Calculated properties

| crystal | space group | expt. | theory | remark | net magnetic moment [μB/atom] |
|---|---|---|---|---|---|
| CaBiO₂Cl | I4mm, no. 107 | - | r2SCAN+rVV10 | - | 0.00 |
| CsNdTe₂ | R3̄m, no. 166 | - | hybrid DFT (HSE06) | 4f moments left out | 0.00 |
| Nb8O7N9 | P1 | - | DFT (r2SCAN) | the magnetic order is undecided | 0.04 |
| CaGdTl2 | P4/mmm | - | DFT (r2SCAN) | - | 0.00 |
| CsHf₈Zn₂Bi₄ | P4/mmm, no. 123 | - | r2SCAN+rVV10 | - | 0.00 |
| Zr4BN | C2/m | - | DFT (r2SCAN) | - | 0.00 |
| dicopper oxide | Pn3̄m, no. 224 | - | HSE06+D3 | - | 0.00 |
| NiPt₃Si₄ | Pm, no. 6 | - | DFT-PBEsol | - | 0.00 |
| HfMnAs2 | P3m1 | - | DFT (r2SCAN) | - | 0.00 |
| thortveitite-type scandium digermanate | - | - | DFT (r2SCAN) | - | 0.00 |
| Y₆IrAl | Pmc2₁, no. 26 | - | DFT (r2SCAN) | - | 0.20 |
| LiCa₂YS₄ | Cmmm, no. 65 | - | DFT (r2SCAN) | - | 0.00 |
| HfNiB | Pnma, no. 62 | - | DFT (r2SCAN) | - | 0.00 |
| AgMg₂InTe₄ | I4̄2m, no. 121 | - | r2SCAN+rVV10 | - | 0.00 |
| FeNi₂₄Ga₇ | Pm3̄m, no. 221 | - | DFT (r2SCAN) | - | 0.38 |
| MgHfN₂ | I4₁/amd, no. 141 | - | r2SCAN+rVV10 | - | 0.00 |
| columbite-type magnesium metavanadate | - | - | DFT (r2SCAN) | - | 0.00 |
| Lu₄HfGe₃O₁₄ | R3̄m, no. 166 | - | DFT (r2SCAN) | - | 0.00 |
| MnO | I-4m2 | - | r2SCAN+U | - | 0.00 |
| BAsO₃ | R3c, no. 161 | - | hybrid DFT (HSE06) | - | 0.00 |
| monoclinic lanthanum(III) phosphate | - | - | hybrid DFT (HSE06) | - | 0.00 |
| Fe₇AlB₆ | Amm2, no. 38 | - | DFT (r2SCAN) | the magnetic order is undecided | 0.79 |
| BaSr2Mg2Cu2P4 | P-3m1 | - | hybrid DFT (HSE06) | - | 0.00 |
| CoPt | P4/nmm, no. 129 | CoPt (tetragonal, P4/mmm): saturation moment per atom 1.18 μB (low temperature) | DFT (r2SCAN) | - | 1.15 |
| KLiAgAsSe2S2 | C2 | - | r2SCAN+rVV10 | - | 0.00 |
| NiW₄S₈ | P3̄m1, no. 164 | - | DFT (r2SCAN) | - | 0.00 |
| SbP₅ | P2/m, no. 10 | - | r2SCAN+rVV10 | - | 0.00 |
| C15 TaCo2 | Fd-3m | - | DFT (r2SCAN) | - | 1.04 |
| Hf₁₁Sn₂N₁₀ | P6̄m2, no. 187 | - | DFT (r2SCAN) | - | 0.00 |
| Ti₂Mo₆Al | P3̄m1, no. 164 | - | DFT (r2SCAN) | - | 0.00 |
| LiB24N24 | P2/m | - | r2SCAN+D4 | - | 0.00 |
| PtSe₄ | P2₁/c, no. 14 | - | r2SCAN+D4 | - | 0.00 |